Ba3 Fe1 O9 Sn2 in P-3m1, #164
functional: r²SCAN+U
electrons per atom (filled shells, Sn 5p): 0.9
band centre from the Fermi level (filled shells, Sn 5p): -4.15 eV
electrons per atom (filled shells, O 2p): 5.2
band centre from the Fermi level (filled shells, O 2p): -1.97 eV

Ba3 O6 Ta1 in C2/m, #12
functional: r2SCAN meta-GGA
electrons per atom (filled shells, Ba 5p): 5.9
band centre from the Fermi level (filled shells, Ba 5p): -10.60 eV
electrons per atom (filled shells, Ta 5d): 2.4
band centre from the Fermi level (filled shells, Ta 5d): -2.96 eV
electrons per atom (filled shells, O 2p): 5.1
band centre from the Fermi level (filled shells, O 2p): -1.57 eV

Au1 Cu3 Pd4 in Pmma, #51
functional: r2SCAN meta-GGA
electrons per atom (filled shells, Pd 4d): 9.5
band centre from the Fermi level (filled shells, Pd 4d): -2.40 eV
electrons per atom (filled shells, Cu 3d): 9.8
band centre from the Fermi level (filled shells, Cu 3d): -2.00 eV
electrons per atom (filled shells, Au 5d): 9.7
band centre from the Fermi level (filled shells, Au 5d): -4.36 eV

Nb3 O13 Sb3 in Cm, #8
functional: r2SCAN meta-GGA
electrons per atom (filled shells, O 2p): 4.9
band centre from the valence band top (filled shells, O 2p): -2.60 eV